BLYP run on Ca2LuNi7P3 (calcium lutetium nickel phosphide) in I-4m2 finished: density of electronic states g(E) within roughly 0.4 eV on either side of the Fermi level = 0.484 states/eV per atom